At the transition-state theory on r2SCAN+rVV10 (no better than guessing on published processes) level, the initial uptake of bis(ethylbenzene)molybdenum after the inhibitor acetylacetone (enol) (100 Pa; a layer with a one-molecule gap in each cell wherever it stays) on bare Mo(110) versus amorphous SiO2 with 4.1 OH per nm² (precursor at 10 Pa) (remark: this method missed its lab check on sticking probabilities; first steps on ideal surfaces, not a film's selectivity; one patch of a glass that a learned potential made; the limits are for a further step that takes 1 s or no time; the slab has a lower form; this approach missed its lab check on selectivity; uptake on Mo(110) may be too high; uptake on SiO2 is rough) shows a lower bound on log10(r_uptake on Mo(110) / r_uptake on SiO2) at 150 °C of 2.8, a lower bound on log10(r_uptake on Mo(110) / r_uptake on SiO2) at 250 °C of 2.2, a lower bound on log10(r_uptake on Mo(110) / r_uptake on SiO2) at 350 °C of 1.8, an upper limit of log10 of the uptake rate on Mo(110) over that on SiO2 at 150 °C of 4.3, an upper limit of log10 of the uptake rate on Mo(110) over that on SiO2 at 250 °C of 6.0 and an upper limit of log10 of the uptake rate on Mo(110) over that on SiO2 at 350 °C of 7.3.